Calculated properties

| crystal | system | theory | remark | N–C bond length [Å] | N–Hf bond length [Å] | H···A contact length of the accepted hydrogen bond (D = O) [Å] | height h above the top non-H atom of the adsorbate-free slab [Å] |
|---|---|---|---|---|---|---|---|
| AlN(0001) with OH (θ = 3/4) and H$_2$O (θ = 1/4) coadsorbed on separate top-layer Al atoms | N atom (bonded to 2 C and Hf; accepting an H bond from O; one of 3 alike) of intact adsorbed Hf(NMe2)4, surface coverage 1.00 nm⁻² | r²SCAN+rVV10 | the slab has an unscreened polarization field; the surface is metastable, as it has a lower form; at best metastable, as a reacted form is lower | 1.46 | 2.11 | 1.79 | 2.4 |